compound  space group  system  theory  remark  result
NH3 adsorbed on Ru(0001) precovered with 1.3 dmpd per nm²  -  1.59 nm² cell, dmpd: 2,4-dimethylpentadienyl  RPBE//rev-vdW-DF2  the same calculation in rev-vdW-DF2 missed its lab check on clean surfaces  adsorption energy, with more negative values meaning stronger binding -0.29 eV
indium gallium zinc oxide  P2/m  Au on the Ga site, cation-ordered cell, M = 0 μB at charge 0, M = 1 μB at charge -1  DD-r²SCAN  such barriers missed their lab check, and real ones can be far lower  E_b,n (classical, CC diagram, q = 0 before capture) 0.01 eV; nonradiative electron capture barrier in the Marcus approximation, charge state 0 before capture 0.01 eV; classical hole-capture energy barrier from the crossing of the configuration-coordinate curves, initial charge -1 0.96 eV; Marcus barrier height for hole trapping at the defect with charge -1 0.49 eV
TiSi2(001) (Strukturbericht C54, clean surface)  -  Cl atom (bonded to Al, and to Ti of the surface; one of 3 alike) of intact adsorbed AlCl3, 0.64 nm⁻² coverage  RPBE ΔSCF on r²SCAN+rVV10 geometries  its lab check passed, but had no case like this; the thin slab distorts; the surface is metastable, as it has a lower form; at best metastable, as a reacted form is lower; a bond of the surface opens  E_B(Cl 2p3/2) (E_F = 0, calibrated to one experimental line) 199.25 eV
Σ49 (853)[-111] symmetric tilt grain boundary in bcc Ta  -  -  LAK + Landauer transport  the same calculation in r2SCAN missed its lab check  specific resistance (resistance × area) 0.834 fΩ m²; mean electron reflectivity 57.8 %; areal Landauer conductance 0.6930 ×10¹⁵ S/m²
rearranged form of hydroxylated hexagonal La2O3(0001), with OH, after replacing 2.5 OH per nm² by Br  -  reaction OH(surface) + HBr(g) → Br(surface) + H2O(g), 1.20 nm² cell  RPBE//r²SCAN+rVV10  not checked against measurements; a rebuilt layer, which a real surface needn't reach  ΔE_r averaged over coverage from 0 to this value -0.95 eV; mean ΔE_rxn from 0.8 nm⁻² up to this coverage -0.85 eV
single Cr atom on suspended single-layer 1H-MoSe2 with one V_Se in the top face  -  -  r²SCAN+rVV10  not checked against measurements; assumes that the spin changes freely  through-layer migration barrier for an atom landing on the upper face, relative to its landing site 3.06 eV; through-sheet diffusion barrier from below, starting at the landing site 1.67 eV
aqueous conversion of [Zn(C2H3O3)(H2O)4]⁺ (octahedral, singlet, ligand bound by 1 alcohol OH and 1 carboxyl O, protonated at coordinated alcohol O) to [Zn(C2H3O3)(H2O)5]⁺ (octahedral, singlet, ligand bound by 1 carboxyl O, protonated at alcohol O)  -  balanced by liquid water; ligand, in any protonation state: glycolate  r²SCAN-D4/SMD//B3LYP-D4 with no outer waters  not checked against measurements  standard Gibbs energy change at 25 °C 0.0 kJ/mol
germanium  Fd-3m  substitutional Sb on the Ge site at the (111) extrinsic stacking fault, q = 0, impurity together with the carrier it contributes, as at high dopant concentration  r²SCAN (VASP)  -  QTAIM charge of Sb in the site adjacent to the fault plane 0.0 e; distance from Sb on the site closest to the fault plane to its nearest Ge neighbor 2.626 Å; Sb off-site displacement (site nearest the fault plane) 0.01 Å; Bader charge of Sb far from the fault 0.0 e; distance from Sb to its nearest Ge neighbor in the bulk-like region far from the fault 2.635 Å; Sb off-site displacement (far from the fault plane) 0.00 Å
zinc-blende SiGe  F-43m  Cu on Si's site, an ordered alloy, charge 0, spin 1/2, about Cs symmetry, nucleus: Si with 4 Ge at 2.39 to 2.41 Å, 6.04 Å from the atom with the most spin, mean of 2 alike  r²SCAN on HSE06 geometries  not the lowest state that a search found; not HSE06's ground state; probably depends on the cell's size; a mean over unlike nuclei or directions; sensitive to the k-mesh; rough, as it's sensitive to the k-mesh; the isotropic part lacks core polarization  isotropic HFCC of ²⁹Si -12.8 MHz; ²⁹Si dipolar hyperfine coupling T (A∥ = a_iso + 2T) -3.17 MHz
4H-carborundum  -  Fe on the C site, Wyckoff 2a site with 4 Si neighbours, mean distance 1.89 Å, under the most favourable growth conditions, Δμ_Fe = -0.17 eV and Δμ_C = -0.22 eV relative to the elemental phases  r²SCAN with HSE06 band edges  not checked against measurements  defect formation energy at the valence band maximum (q = +2) 2.82 eV; defect formation energy at the valence band maximum (q = +1) 3.88 eV; defect formation energy at the valence band maximum (q = 0) 5.62 eV; defect formation energy at the valence band maximum (q = -1) 8.89 eV; defect formation energy at the valence band maximum (q = -2) 11.73 eV; defect formation energy E^f for a mid-gap Fermi level 5.45 eV
(10-14) surface of MgCl2  -  reaction Mg(C2H5)2* → Mg vacancy + Mg(C2H5)2(g) at a top Mg atom (originally bonded to 5 Cl), 1.56 nm² surface cell  HSE06-D3(BJ)//r²SCAN+rVV10  not checked against measurements  E_des(etch product) 2.56 eV
fragmentation of gaseous Co(CO)(NO)(PF3) into Co(CO)(PF3) and NO⁻ upon electron capture  -  -  B2GP-PLYP-D3(BJ)//ωB97X-D3(BJ)  not checked against measurements; the double hybrid and the other functionals disagree  minimum energy thermochemically required for the reaction at 0 K 0.67 eV
gas-phase dissociative electron attachment e⁻ + Mo(tBu)F5 → Mo(tBu)F4⁻ + F  -  -  r²SCAN-D4//ωB97X-D3(BJ)  not checked against measurements  minimum energy thermochemically required for the reaction at 0 K 1.32 eV
vitreous SiO2  -  reaction Si-O + NH3 → Si-NH2 + H-O of one molecule with one Si-O bond, typical-bond average, N = 3  PBE0-D3(BJ) on r²SCAN+rVV10 geometries  the same calculation in r2SCAN+rVV10 missed its lab check on reaction energies; a learned potential made the glass  reaction energy relative to the gas-phase molecule and the pristine glass (negative = exothermic) 1.01 eV
Si(111), with one H on each top Si atom  -  reaction Si-H* + AlCl3 → Si-AlCl2* + HCl (ligand exchange on a hydrogen-ended surface), 1.15 nm² cell  r²SCAN+rVV10  -  saddle-point distance R(H···Cl) of the bond formed in the reaction 1.47 Å; saddle-point distance R(Al···Si) of the bond formed in the reaction 2.54 Å; TS bond length of the scissile Si-H bond 2.09 Å; TS bond length of the scissile Al-Cl bond 2.33 Å; lower bound for the imaginary frequency ν‡ at the saddle point 555 cm^-1
bare Co(0001) surface  -  surface Co atom (bonded to 9 Co, and to Si of the adsorbate; level with the adsorbate-free surface's top heavy atom; one of 3 alike) beside reacted SiMe3Cl (split into C2H6Si (on Co), CH3 (on Co) and Cl (on Co)), 1.19 nm⁻² coverage  r²SCAN ΔSCF on r²SCAN+rVV10 geometries  its lab check passed, but had no case like this; other products may be lower; about the mean of a spin-split line  Co 2p3/2 BE shift from the substrate signal 0.00 eV; initial-state Co 2p3/2 chemical shift referenced to the substrate signal -0.14 eV; ΔBE_final(Co 2p3/2) vs. substrate peak 0.14 eV
Al2O3 (amorphous, 7.2 surface OH per nm²)  -  C atom (in CH3Cl2Si; bonded to 3 H and Si) of reacted SiMeCl3 (split into CH3Cl2Si (on O) and Cl (with no bond to the surface)), 0.90 nm⁻² coverage  PBEsol ΔSCF on r²SCAN+rVV10 geometries  its lab check passed, but had no case like this; one small patch, and a learned potential made the glass; the surface is metastable, as it has a lower form; other products may be lower  C 1s binding energy (referenced to the vacuum level of the adsorbate-free surface, calibrated to one measured line) 289.57 eV
scission of CH2N(CH)CHC* into CH2N(C)CHC* and H* on the (100) face of the δ phase of Ni2Si terminated by Ni (axes b < a < c)  -  -  r²SCAN+rVV10//rev-vdW-DF2  the same calculation in rev-vdW-DF2 missed its lab check  energy barrier for the surface reaction from the adsorbed initial state 0.63 eV
amorphous In-Ga-Zn oxide (In:Ga:Zn = 2:1:2)  -  Zn atom (neighbours O at 1.98, 2.02 and 2.08 Å; H at 1.59 Å; nearest metal Ga at 2.78 Å; 1.59 Å from the defect) at an O vacancy holding two H (charge 0; as two H on metals; the missing O was bonded to 2 In, 1 Ga and 1 Zn; nearest metals Zn at 1.9 Å, In at 2.2 Å, Ga at 2.3 Å, In at 2.6 Å and Zn at 3.1 Å)  LAK ΔSCF on r²SCAN geometries  not checked against measurements; a learned potential made the glass; includes a lasting rearrangement of the glass  ΔBE(Zn 2p) relative to the Zn mean in the defect-free film 0.72 eV
carbon  Fd-3m  cleavage along the (100) plane, interlayer spacing 0.89 Å at the cleavage plane  DFT (r2SCAN)  -  surface broken bond density D_b 31.6 per nm²; constrained (uniaxial-strain) modulus M normal to the plane 1116 GPa
thermal ALD cycle MoCl4/purge/O2/purge/CH3OH/purge for Mo growth on Mo(110)  -  doses: 10 Pa for 2 s then 100 Pa for 10 s then 100 Pa for 10 s, with 5 s purges  a mean-field microkinetic model on optB88-vdW//rev-vdW-DF2 (worse than guessing on published processes)  this model missed its lab check; saturation is unsure, as dense layers rebuild the surface; no growth of Mo, with solid MoO2 favoured; that may be false, as this functional puts deposition too far uphill  net growth per cycle (GPC) of Mo at 100 °C 0.00 atoms/nm²; net growth per cycle (GPC) of Mo at 200 °C 0.00 atoms/nm²; net growth per cycle (GPC) of Mo at 300 °C 0.00 atoms/nm²; net growth per cycle (GPC) of Mo at 400 °C 0.00 atoms/nm²
rs-Al0.67Sc0.33N with 8.33 cation% B  -  stress-free, Al28Sc16B4N48 SQS supercell, one configuration  DFT (r2SCAN)  the same calculation in r2SCAN+rVV10 missed its lab check  energy difference from the wurtzite phase, E − E_wurtzite 198.7 meV per formula unit
t-phase HfO2 (P42/nmc) with 12.5% Sc (cation-site basis) and 3.12% compensating O vacancies (O-site basis)  -  -2% biaxial strain relative to the polar phase's (111) plane, lowest-energy orientation for this phase, one Hf28Sc4O62 SQS cell  r²SCAN+rVV10  the tetragonal cell is distorted, and is tetragonal only on average  mean Z* of Sc 3.89 e; mean Z* of Hf 5.19 e; mean Z* of O -2.60 e
La3ZrSb5  P63/mcm  r2SCAN structure  HSE06 + Boltzmann transport with a constant relaxation time  the same calculation in r2SCAN missed its lab check on Hall coefficients for a constant mean free path; without dispersion, so weakly bound layers or chains may lie too far apart; may not be converged; so anisotropic that a polycrystal's value can lie far from the mean  ordinary R_H at 295 K (H ∥ a, low-field limit, negative if electron-like) 9.62 ×10⁻¹⁰ m³/C; low-field ordinary Hall coeff. (295 K, B ∥ c, n-type negative) 3.47 ×10⁻¹⁰ m³/C; 295 K ordinary Hall coeff. (low field, avg. over directions, − for electrons, + for holes) 7.57 ×10⁻¹⁰ m³/C
a free-standing (001) film of 6 cation layers cut from polar orthorhombic (Pca21) Hf0.5Zr0.5O2  -  polar axis c, Hf and Zr in alternate planes, with 1 H2O taken up on each face and 1 × (H⁺ taken off on the positive face and H⁺ added on the negative face) per 26 Å² cell  r²SCAN+rVV10  not checked against measurements  cation interlayer relaxation Δd_1,2 vs. bulk (counted from the P+ surface) -4.0 %; cation interlayer relaxation Δd_2,3 vs. bulk (counted from the P+ surface) -0.6 %; cation interlayer relaxation Δd_3,4 vs. bulk (counted from the P+ surface) -0.5 %; cation interlayer relaxation Δd_4,5 vs. bulk (counted from the P+ surface) 0.0 %; cation interlayer relaxation Δd_5,6 vs. bulk (counted from the P+ surface) -0.8 %
gaseous TaOI  -  name: iodooxotantalum  r²SCAN-D4//ωB97X-D3(BJ)  not checked against measurements; a ground state's spin is unsure  first vertical ionization energy 7.84 eV; adiabatic IE 7.68 eV; EA (adiabatic) 1.83 eV
gas-phase electron-impact dissociative ionization MoOCl2 + e⁻ → O⁺ + MoCl2 + 2e⁻  -  -  ωB97M-V//ωB97X-D3(BJ)  not checked against measurements  minimum energy thermochemically required for the reaction at 0 K 20.31 eV
bare m-HfO2(-111) surface  -  ordered monolayer of the phosphonic acid C2H7O3P (R-PO(OH)2 → RPO3H* + H*, R = ethyl, H* on a surface anion)  BEEF-vdW on rev-vdW-DF2 geometries  not checked against measurements; a small difference, which magnifies errors; at one density or more, a proton has passed between the heads, so the equation gives their average form; at one density or more, protons moved, so the layer isn't quite the equation's product  reaction energy ΔE_r per molecule inserted into the monolayer (from 2.29 to 4.58 molecules/nm², negative if downhill) -1.4 eV
Si dangling bond (three C back bonds) near the interface of SiO2 with the polar faces of 4H-SiC  -  0.8 Å into the 4H-SiC from interface 1, the Si face, (0001), of 4H-SiC against SiO2, total charge 0, reaction: Si-H → bare Si + H in a nearby bond  HISS + transition-state theory with a kT/h prefactor  one path at one site in one model; the bonds that change differ from those named; an end point may not be fully relaxed; the path dips below its end; a lower spin state wasn't relaxed; the same calculation in HSE06 missed its lab check  zero-point-corrected log10 of the reverse reaction rate in s⁻¹ at 125 °C -11.1; zero-point-corrected log10 of the reverse reaction rate in s⁻¹ at 400 °C -1.1
HfCp(NMe2)3 adsorbed on hydroxylated rutile SnO2(110), with 4.7 terminal OH and 4.7 bridging OH per nm²  -  coverage 0.78 per nm², reacted: HfC11H24N3 (with H from the surface, on O)  r²SCAN+rVV10  not checked against measurements; depends on the slab's thickness; other products may be lower  E_ads for reactive adsorption from the gas phase (negative if exothermic) -1.73 eV
Al(C2H5)(CH3) adsorbed on the Al-terminated Al3Ta(110) surface  -  -  rev-vdW-DF2  -  smallest bond length between Al of the adsorbate and Ta of the surface 2.86 Å; shortest bond between an Al atom of the adsorbate and an Al atom of the surface 3.03 Å; longest Al-C bond length in the adsorbate 2.01 Å; C–C bond length in the adsorbate 1.54 Å
gaseous GeF3(py)  -  name: trifluoro(pyridine)germanium  ωB97M-V//ωB97X-D3(BJ)  not checked against measurements  adiabatic IE 6.10 eV